Computed values

* (10-10) Ti2N surface (No. 162), slab thickness = 11.8 Å: PBEsol surface energy 2.57 J/m^2
* PdIn (No. 221), Nb_In center, 1 out of 16: HSE06 energy of substitution 1.67 eV
* Ca2ScBiO6 (No. 14): SevenNet-l3i5+D3(BJ) (machine-learned potential) (remark: without LO-TO splitting) top zone-centre optical mode 668 cm^-1
* CrTiZrN3 (I4mm), (110) surface, 8.7 Å film: BEEF-vdW total magnetic moment per atom 0.45 μB per atom
* Nb7Mo (No. 139): HSE06 density of states within about 0.2 eV of the Fermi energy 1.062 states/eV per atom
* TiPtAl5 (P4/mmm): PBEsol volume 16.2 A^3/atom
* MgZn5Se2Te4 (P3m1), neutral Zn vacancy (site 2 of 5), 36-atom cell, from the pure elements: r²SCAN ΔE_f 2.54 eV
* Mo2Rh3Co3 (No. 187): r²SCAN unit cell dimension a 5.315 Å, lattice parameter c 4.245 Å